r2SCAN run on Nb5C4N (P3m1) finished: density ρ = 7.84 g cm⁻³, E_coh = 7.45 eV/atom, DOS(EF) = 0.344 per eV per atom
r2SCAN run on CdTa2O6 (cadmium tantalum oxide) (Pnma), (201) face finished: surface energy γ = 0.9 J/m^2
HSE06 run on Bi6GeTe9I2 (P-3m1) (remark: without spin-orbit coupling) finished: theoretical band gap Eg = 1.0 eV
phonons alone in r²SCAN, at 300 K run on CaAg4Al8Si (calcium silver aluminum silicide) (P4mm) finished: electron MFP at 300 K (r²SCAN, incl. SOC correction if any) = 11.2 nm, phonon contribution to the electrical resistivity at 300 K at the r2SCAN level, with any spin-orbit coupling (SOC) correction included = 16.66 micro-ohm cm
PBEsol run on Ti2Pt2AlSb (titanium platinum aluminum antimonide) (I-42d) finished: heat of formation = -0.9 eV/atom
r²SCAN, for the best-conducting or the mean polarisation run on Cu9Zn2Si2 (copper zinc silicide) (I-43m) (remark: above a zero of ε1 at 0.46 eV that is too damped to count) finished: first plasmon energy Ep (best-conducting or mean polarisation) = 15.42 eV
r²SCAN+U run on NaFePO4 (Pna2_1) finished: max. atomic moment = 3.35 μB, volume magnetization μ0M = 0.00 T, energy of the lowest non-ferromagnetic order relative to the ferromagnetic state = -2 meV per magnetic atom
r2SCAN run on Pd-Cu-Zn compound Pd2Cu11Zn7 (I4/mmm), (118) face finished: surface energy γ = 1.4 J/m^2
r2SCAN run on Sc3CoC4 (scandium cobalt carbide) (Immm) finished: theoretical band gap Eg = 0.0 eV [observed: band gap 0 eV (a metal, no gap)]
HSE06 run on CaMgCd2O4 (calcium magnesium cadmium oxide) (Pmn2_1) finished: theoretical smallest valence-to-conduction band separation at the same k-point = 2.95 eV, theoretical band gap with SOC = 2.89 eV
G0W0 from r²SCAN run on Sr2Ac3N3H4 (I4/mmm) finished: G0W0 onset of fast impact ionisation for electrons = 4.4 eV, theoretical G₀W₀ bandgap Eg entering the impact ionisation rates = 0.96 eV, fast impact ionisation onset E_onset for holes (G₀W₀) = 10.8 eV, electron lifetime τ(Ec + 15 eV) from G_0W_0 = 0.54 fs
an optimally tuned hybrid (PBE-based, with a spin-orbit correction) run on triclinic BiTaO4 finished: theoretical optimally tuned hybrid-functional separation between the lowest direct gap and the fundamental gap = 0.00 eV